Computed values

Calculations on a neutral vacancy on the tantalum sublattice in TaVFe<sub>4</sub> (#216) (24-atom cell, from the pure elements) with WC (remark: doubtful: it includes the strain energy of another functional's geometry) yield a formation enthalpy of 3.89 eV.

With r2SCAN+rVV10, we obtain for the (11-20) ordered Zr<sub>0.5</sub>Ti<sub>0.5</sub>C surface (#166) (6.4 Å film) a workfunction of 3.40 eV.

With BLYP, we obtain for a slab cut parallel to the (010) plane of Nb<sub>3</sub>MoRu<sub>2</sub> (about 13 Å thick ({110} on the underlying cubic axes), with Ni for the outermost Ru) a density of electronic states g(E) within roughly 0.2 eV on either side of the Fermi level of 0.966 states/eV per atom.

Calculations on a sheet of Hf2ZrNbS8 (Pm) (1 layer) with rVV10 yield a workfunction of 5.58 eV.

With PET-OMAD-S (machine-learned potential), we obtain for Al substituting for Zn (site 2 of 3) in Ca6Zn5Ga (C2/m) (1 in 15) an energy of substitution of 0.04 eV.

Calculations on Co<sub>8</sub>Cu (#139) with r2SCAN yield a cell length a of 7.433 Å and a length of lattice vector c of 3.545 Å.

Calculations on a slab cut parallel to the (10-10) plane of Co<sub>3</sub>AuSn<sub>2</sub> (about 11 Å thick (on the ordered crystal's own axes), with In for the outermost Sn) with HSE06 yield a net magnetic moment μ of 0.88 μ_B/atom.

Calculations on Al substituting for Sn in PbSnS2 (R-3m) (1 in 7) with HSE06 yield a calculated maximum bandgap in the neighbourhood of the Fermi energy of 0.742 eV and a calculated E<sub>gap</sub> (HOMO-LUMO) of 0.000 eV. When undoped PbSnS2 (Pnma) is measured, the optical gap is 1.05 eV.

Calculations on ordered CaAgAl<sub>1.5</sub>Ga<sub>1.5</sub> (#5) with PET-MAD-S 1.6 (machine-learned potential) yield a K<sub>0</sub> of 66 GPa.

With vdW-DF3-opt1, we obtain for BaPd<sub>2</sub>Ge (#194) a density of electronic states g(E) within roughly 0.2 eV on either side of the Fermi level of 0.625 states/eV per atom.

With rVV10, we obtain for selenium-site arsenic (site 2 of 3) in PdNb<sub>2</sub>Se<sub>6</sub> (#12) (1 in 30) an energy of substitution of 1.21 eV.

With PET-OMat-S (machine-learned potential), we obtain for ScInZnSe<sub>3</sub> (#11) an E<sub>form</sub> of -0.99 eV atom⁻¹.

Calculations on the (110) surface of Pd7Al3 (C2/m) (3.9 Å film) with PBEsol yield a workfunction of 4.81 eV.

Calculations on silicon-site gallium (next to 6 Fe, 1 Mn and 6 Si) in MnFe<sub>3</sub>Si<sub>4</sub> (#146) (1 in 16) with PBEsol yield a cell length a of 6.253 Å, a length of lattice vector c of 7.708 Å, an avg. dopant–NN distance (13 neighbors) of 2.572 Å and a relative change in volume per atom of 0.888 %.

With SevenNet-l3i5 (machine-learned potential), we obtain for MgLuAlO<sub>4</sub> (#160) a minimum optical phonon frequency ω<sub>min</sub> at the Γ point (imaginary modes negative) of 114.4 cm⁻¹.

Calculations on Sb substituting for Se (site 1 of 4) in Zn3In2Se6 (R3) (1 in 18) with BEEF-vdW yield an energy of substitution of 2.06 eV.

With SevenNet-l3i5 (machine-learned potential), we obtain for a neutral vacancy on the cadmium sublattice in ordered Cd<sub>0.25</sub>Hg<sub>0.75</sub>Se<sub>0.75</sub>Te<sub>0.25</sub> (#160) (32-atom cell, from the pure elements) a formation enthalpy of 1.76 eV.

With PBEsol+SOC, we obtain for GdTe<sub>2</sub> (#129) (remark: doubtful) a density of electronic states g(E) within roughly 0.4 eV on either side of the Fermi level of 1.050 states/eV per atom.

With PBEsol, we obtain for CoNi<sub>3</sub>Si<sub>8</sub> (#65) a density of electronic states g(E) within roughly 0.4 eV on either side of the Fermi level of 0.220 states/eV per atom.

With PBEsol, we obtain for the (11-20) Co<sub>5</sub>Cu surface (#187) (3.7 Å film) a net magnetic moment μ of 1.49 μ_B/atom.

With r2SCAN+SOC, we obtain for titanium-site scandium in C11b Ti<sub>2</sub>Pd (1 in 18) a density of electronic states g(E) within roughly 0.4 eV on either side of the Fermi level of 0.705 states/eV per atom.

With r2SCAN, we obtain for the (111) Rh<sub>3</sub>Ni surface (#221) (6.4 Å film) a density of electronic states g(E) within roughly 0.2 eV on either side of the Fermi level of 1.097 states/eV per atom, a spin polarisation near the Fermi level of -16.16 % and a highest spin magnetic moment among all atomic sites of 1.058 μ_B.

Calculations on a neutral vacancy on the chlorine sublattice in Cs<sub>2</sub>UO<sub>2</sub>Cl<sub>4</sub> (#12) (36-atom cell) with EV93 yield a calculated maximum bandgap in the neighbourhood of the Fermi energy of 2.352 eV and a calculated E<sub>gap</sub> (HOMO-LUMO) of 0.000 eV.

Calculations on the (110) surface of Pt5Cu (P4/mmm) (3.9 Å film) with HSE06 (remark: doubtful: it includes the strain energy of another functional's geometry) yield a specific surface energy of 2.02 J/m².

With mBEEF, we obtain for a neutral vacancy on the sulfur sublattice (site 6 of 6) in Mo<sub>3</sub>VS<sub>6</sub>Se<sub>2</sub> (#8) (24-atom cell, from the pure elements) (remark: doubtful: it includes the strain energy of another functional's geometry) a formation enthalpy of 2.36 eV.

With vdW-DF-cx, we obtain for the (110) RhPt surface (#141) (9.5 Å film) a calculated band gap of 0.00 eV.

With PET-OMat-S (machine-learned potential), we obtain for sulfur-site chlorine in LiYbS<sub>2</sub> (#166) (1 in 14) an energy of substitution of 0.14 eV.

With TM, we obtain for the (010) Sc<sub>2</sub>Ga<sub>3</sub>AlN<sub>6</sub> surface (#65) (6.4 Å film) (remark: doubtful: it includes the strain energy of another functional's geometry) a specific surface energy of 1.06 J/m².

With LDA, we obtain for Na<sub>2</sub>AgPbCl<sub>6</sub> (#146) a density of electronic states g(E) within roughly 0.4 eV on either side of the Fermi level of 0.297 states/eV per atom.

Calculations on the (100) Ni<sub>3</sub>B surface (#82) (8.3 Å film) with r2SCAN yield a density of electronic states g(E) within roughly 0.2 eV on either side of the Fermi level of 0.826 states/eV per atom.

With optB88-vdW, we obtain for orthorhombic perovskite KNbO<sub>3</sub> (remark: doubtful) a hole effective mass (harmonic mean over directions) of 1.612 mₑ.

With PET-MAD-S 1.6+D3(BJ) (machine-learned potential), we obtain for KTlSe<sub>3</sub> (#36) (remark: without LO-TO splitting) a highest optical phonon frequency at Γ of 247 cm⁻¹.